{"compound": "tetragonal Ag₈P", "space_group": "I4/mmm", "system": "neutral interstitial hydrogen atom (Hᵢ), 27-atom cell, Ag-rich", "method": "LDA", "remark": "doubtful: it includes the strain energy of another functional's geometry", "formation energy [eV]": 0.15}
{"compound": "Mg5Sn2", "space_group": "C2/c", "system": "neutral Mg vacancy (11-fold site), 28-atom cell, Mg-rich", "method": "SCAN+rVV10", "remark": "doubtful: it includes the strain energy of another functional's geometry", "formation energy [eV]": 0.50}
{"compound": "BaPdGe2", "space_group": "R-3m", "system": "neutral Ge vacancy, 52-atom cell, from the pure elements", "method": "AM05", "remark": "doubtful: it includes the strain energy of another functional's geometry", "formation energy [eV]": 1.57}
{"compound": "trigonal Ti₃Fe₈Pt", "space_group": "P3m1", "system": "neutral titanium vacancy defect (Vac_{Ti}) (next to 12 Fe and 4 Ti), 36-atom cell, from the pure elements", "method": "PBEsol", "remark": "doubtful", "formation energy [eV]": 4.03}
{"compound": "monoclinic CuCd₂GaS₄", "space_group": "Cm", "system": "neutral copper-on-gallium antisite defect (Cu_{Ga}), 32-atom cell, from the pure elements", "method": "r²SCAN+D4", "formation energy [eV]": 1.63}
{"compound": "MgAuIn", "space_group": "P-62m", "system": "neutral Au vacancy (next to 3 In and 6 Mg), 27-atom cell, from the pure elements", "method": "PBEsol", "formation energy [eV]": 1.54}
{"compound": "orthorhombic NbPtPd₄", "space_group": "Cmmm", "system": "neutral platinum vacancy defect (Vac_{Pt}), 36-atom cell, from the pure elements", "method": "r²SCAN+D3(BJ)-ATM", "remark": "doubtful: it includes the strain energy of another functional's geometry", "formation energy [eV]": 1.98}
{"compound": "orthorhombic In₂AlP₃", "space_group": "C222", "system": "neutral phosphorus vacancy defect (Vac_{P}) (next to 1 Al and 3 In), 24-atom cell, from the pure elements", "method": "SCAN+rVV10", "remark": "doubtful: it includes the strain energy of another functional's geometry", "formation energy [eV]": 3.07}
{"compound": "tetragonal Cr₅MnSi₂", "space_group": "P-4m2", "system": "neutral manganese vacancy defect (Vac_{Mn}), 32-atom cell, from the pure elements", "method": "r²SCAN+rVV10", "formation energy [eV]": 2.18}
{"compound": "CdS", "space_group": "R3m", "system": "neutral S vacancy (site 3 of 3), 24-atom cell, S-rich", "method": "OFR2", "remark": "doubtful: it includes the strain energy of another functional's geometry", "formation energy [eV]": 3.04}
{"compound": "In3GaTe3S", "space_group": "Cm", "system": "neutral S-on-In antisite (4-fold site), 32-atom cell, from the pure elements", "method": "HSE06", "remark": "doubtful: it includes the strain energy of another functional's geometry", "formation energy [eV]": 2.60}
{"compound": "tetragonal ordered YCu₂Ga₀.₅Al₁.₅", "space_group": "P-4m2", "system": "neutral aluminum-on-yttrium antisite defect (Al_{Y}), 30-atom cell, from the pure elements", "method": "r²SCAN", "formation energy [eV]": 3.10}
{"compound": "orthorhombic ordered In₀.₂₅Ga₀.₇₅Se", "space_group": "Pmm2", "system": "neutral selenium vacancy defect (Vac_{Se}) (site 1 of 4), 32-atom cell, from the pure elements", "method": "rVV10", "formation energy [eV]": 2.71}
{"compound": "hexagonal Ti₄InSnC₂", "space_group": "P-6m2", "system": "neutral tin vacancy defect (Vac_{Sn}), 32-atom cell, from the pure elements", "method": "MACE-MPA-0 (machine-learned potential)", "formation energy [eV]": 1.62}
{"compound": "Y3GeTe2", "space_group": "P-3m1", "system": "neutral B interstitial, 24-atom cell, from the pure elements", "method": "r²SCAN+SOC", "formation energy [eV]": 2.81}
{"compound": "hexagonal Zr₃CN₂", "space_group": "P-6m2", "system": "neutral interstitial carbon (Cᵢ), 36-atom cell, from the pure elements", "method": "PET-OMat-S (machine-learned potential)", "formation energy [eV]": 3.00}